First-principles data

## methylated a-SiO2 (SiOCH model) with 2.8 Si-CH3 and 1.4 OH per nm², reaction [C4H10O3Si]H* + RuO4 → [C4H10O3Si]ORuO2(OH)* at a full inhibitor layer of butyltrihydroxysilane (bound by Si(nBu)(OH)3 → SiC4H11O3* + H*; 2.8 per nm²), 1.45 nm² periodic slab model
r2SCAN+rVV10 results
remark: not checked against measurements; an unconfirmed saddle; one patch of a glass that a learned potential made; the slab may have a lower form
E_TS relative to the separated reactants: 0.51 eV
energy barrier with respect to the adsorbed state: 1.04 eV

## amorphous Al2O3 with 7.2×10¹⁴ OH/cm², reaction [C3H7O]* + Mo(CO)6 → [C3H7O]Mo(CO)5* + CO at a full inhibitor layer of isopropanol (bound by iPrOH + OH* → C3H7O* + H2O; 3.6 per nm²), 1.11 nm² periodic slab model
optB88-vdW//r2SCAN+rVV10 results
remark: not checked against measurements; one patch of a glass that a learned potential made; the slab has a lower form
E_TS relative to the separated reactants: 1.03 eV
energy barrier with respect to the adsorbed state: 1.64 eV
ΔE_r for forming the adsorbed products from the non-interacting reactants: 0.88 eV
net reaction energy with reactants and products at infinite separation: 0.89 eV